Calculated properties

HSE gives the (0 1 0) facet of Rh₆NiAl₅ intermetallic in #65 (18.8 Å thin film) (remark: doubtful: it includes the strain energy of another functional's geometry) a specific surface energy of 2.25 J/m^2. HSE gives the (11-20) surface of BaPtAl2 in R3m (8.7 Å film) (remark: doubtful: it includes the strain energy of another functional's geometry) a specific surface energy of 0.84 J/m^2.